First-principles data

r2SCAN with spin–orbit coupling + Boltzmann transport with a constant mean free path predicts that BaNiO3-type barium titanium trisulfide (after r2SCAN structural relaxation) (remark: not checked against measurements; its Fermi surface is small, so slight doping could change this greatly; it has a gap, or nearly one, in some functional, so may be no metal) has a transverse ordinary magnetoresistance Δρ/ρ0 (three-axis mean, B × mean free path = 100 T·nm) of 4.8 %, a transverse ordinary magnetoresistance Δρ/ρ0 (three-axis mean, B × mean free path = 1000 T·nm) of 160 %, a longitudinal orbital MR (three-axis average, field × mean free path = 100 T nm) of 1.6 % and a longitudinal orbital MR (three-axis average, field × mean free path = 1000 T nm) of 13 %.
PBEsol + Boltzmann transport with a constant mean free path gives Ir3Y2Si5 in No. 72 (crystal structure from r2SCAN, cell edges c, a, b in order of increasing length) (remark: not checked against measurements) a transverse ordinary magnetoresistance Δρ/ρ0 (three-axis mean, B × mean free path = 100 T·nm) of 4.2 %, a transverse ordinary magnetoresistance Δρ/ρ0 (three-axis mean, B × mean free path = 1000 T·nm) of 88 %, a longitudinal orbital MR (three-axis average, field × mean free path = 100 T nm) of 2.2 % and a longitudinal orbital MR (three-axis average, field × mean free path = 1000 T nm) of 30 %.
LAK + Boltzmann transport with a constant mean free path gives AuLa in No. 63 (crystal structure from r2SCAN, cell edges a, c, b in order of increasing length) (remark: not checked against measurements) a transverse ordinary magnetoresistance Δρ/ρ0 (three-axis mean, B × mean free path = 100 T·nm) of 1.7 %, a transverse ordinary magnetoresistance Δρ/ρ0 (three-axis mean, B × mean free path = 1000 T·nm) of 45 %, a longitudinal orbital MR (three-axis average, field × mean free path = 100 T nm) of 0.73 % and a longitudinal orbital MR (three-axis average, field × mean free path = 1000 T nm) of 16 %.
HSE06 + Boltzmann transport with a constant mean free path gives In2Rh3S2 shandite (after r2SCAN structural relaxation) (remark: not checked against measurements) a transverse ordinary magnetoresistance Δρ/ρ0 (three-axis mean, B × mean free path = 100 T·nm) of 0.31 %, a transverse ordinary magnetoresistance Δρ/ρ0 (three-axis mean, B × mean free path = 1000 T·nm) of 14 %, a longitudinal orbital MR (three-axis average, field × mean free path = 100 T nm) of 0.20 % and a longitudinal orbital MR (three-axis average, field × mean free path = 1000 T nm) of 9.1 %.